| formula | space group | functional | result |
|---|---|---|---|
| copper aluminum chloride CuAlCl4 | No. 112 | r2SCAN | Al–Cl nearest-neighbor distance 2.16 Å; Cu–Cl nearest-neighbor distance 2.33 Å |
| BaCu2Si2O7 | Pnma | r²SCAN and HSE06 | highest polar longitudinal optical phonon frequency 1035 1/cm |